First-principles data

At the r2SCAN+rVV10 level, the band of the bend of OH bonded to Si (one mode per cell) at the reacting site after the step O-SiH2(NEt2)* + H2O → O-SiH2(OH)* + HNEt2 (earlier: SiH2(NEt2)2 binds at O-H and loses NEt2 as HNEt2) on OH-terminated amorphous InGaZnO4 (6.9 OH nm⁻²) (simulation cell of 1.2 nm²) (remark: not checked against measurements; one small patch, and a learned potential made the glass; the product may have lower forms) shows an infrared intensity per cell for polarization perpendicular to the surface of 4.5 km/mol.
At the rev-vdW-DF2 level, the band of the bend of OH bonded to Si (the lower in wavenumber of 2 such; one mode per cell) at the reacting site after the step O-HfI3* + H2S → O-HfI2(SH)* + HI (earlier: HfI4 binds at O-H and loses I as HI) on α-cristobalite SiO2(101) with a single-silanol density of 4.9 nm⁻² (simulation cell of 1.6 nm²) (remark: not checked against measurements; the product may have lower forms) shows an infrared intensity per cell for polarization perpendicular to the surface of 79 km/mol.
According to PBEsol, the band of the Hf-N stretch of N bonded to two C and Hf (mixed with the rock of CH3 bonded to N; symmetric N-C stretch of CH3 bonded to N; the higher in wavenumber of 2 such; one mode per cell) at the reacting site after the step HfCp(NMe2)3 → Hf(C5H5)(NMe2)2* + NMe2* on pristine Si(100) in the p(2×2) asymmetric-dimer structure (simulation cell of 1.2 nm²) (remark: not checked against measurements; the product may have lower forms; rough, from few k-points) has an infrared intensity per cell, sum of the two in-plane polarizations of 8.4 km/mol.
According to PBEsol, the band of the antisymmetric C-H stretch of CH3 bonded to N (the 3rd highest in wavenumber of 3 such; one mode per cell) at the reacting site after the step N-H* + Hf(NMe2)4 → N-Hf(NMe2)3* + HNMe2 on β-Si3N4(10-10) with 4.5 NH2 and 4.5 NH per nm² (1.3 nm² cell) (remark: not checked against measurements; the product may have lower forms) has an infrared intensity per cell for polarization perpendicular to the surface of 12 km/mol.
According to rev-vdW-DF2, the band of the As-Si stretch of Si bonded to As and three C (one mode per cell) at the reacting site after the step SiMe3(NMe2) → SiMe3* + NMe2* on bare GaAs(110) surface with no adsorbates (simulation cell of 1.4 nm²) (remark: not checked against measurements; the product may have lower forms) has an infrared intensity per cell for polarization perpendicular to the surface of 7.5 km/mol.
According to PBEsol, the band of the S-H stretch of weakly hydrogen-bonded SH2 bonded to Zn (the 4th highest in wavenumber of 4 such; one mode per cell) on ZB ZnS(110) at a coverage of 1 H2S per top-layer Zn (2/3 as H2S*, 1/3 as SH* + H*) (simulation cell of 1.2 nm²) (remark: not checked against measurements; rough, from few k-points) has an infrared intensity per cell, sum of the two in-plane polarizations of 4100 km/mol.
According to r2SCAN+rVV10, the band of the in-plane vibration of H bonded to three Ru (the lower in wavenumber of 2 such; one mode per cell) at the reacting site before the step Me* + H* → CH4 (earlier: CH4 dissociates at a bond to H) on bare ruthenium (0001) substrate (simulation cell of 1.0 nm²) (remark: not checked against measurements) has an infrared intensity per cell for polarization perpendicular to the surface of 0.3 km/mol.
According to r2SCAN+rVV10, the band of the C-C stretch of CH bonded to two C (mixed with the bend of CH bonded to two C; the highest in wavenumber of 3 such; 2 modes per cell) at the reacting site after the step O-H* + SiPh(OMe)3 → O-SiPh(OMe)2* + MeOH on α-Al2O3(0001) (hydroxylated, bridging OH: 15.3 nm⁻²) (simulation cell of 1.4 nm²) (remark: not checked against measurements; the product may have lower forms) has an infrared intensity per cell for polarization perpendicular to the surface of 0.2 km/mol.
At the PBEsol level, the band of the antisymmetric Si-C stretch of CH3 bonded to Si (mixed with the rock of CH3 bonded to Si; 2 modes per cell) at the reacting site after the step O-H* + SiMe3(NMe2) → O-SiMe3* + HNMe2 on hydroxylated monoclinic HfO2(-111) slab carrying 2.3 bridging and 2.3 terminal OH groups per square nanometer (simulation cell of 1.3 nm²) (remark: not checked against measurements; the product may have lower forms) shows an infrared intensity per cell for polarization perpendicular to the surface of 0.5 km/mol.
At the r2SCAN+rVV10 level, the band of the rock of CH3 bonded to O (2 modes per cell) at the reacting site before the step OMe* → O* + CH3* (earlier: OMe is adsorbed alone) on bare molybdenum (110) substrate (simulation cell of 1.1 nm²) (remark: not checked against measurements) shows an infrared intensity per cell for polarization perpendicular to the surface of 0.1 km/mol.
At the rev-vdW-DF2 level, the band of the bend of CH bonded to two C and Pt (mixed with the bend of CH bonded to two C and Ir; C-C stretch of CH bonded to two C and Pt; the 2nd highest in wavenumber of 4 such; one mode per cell) at the reacting site after the step Pt(MeCp)Me3 → Pt(MeCp)Me2* + Me* on bare Ir(111) (1.0 nm² cell) (remark: not checked against measurements; other bonds also changed, which the equation doesn't show; the product may have lower forms) shows an infrared intensity per cell for polarization perpendicular to the surface of 0.0 km/mol.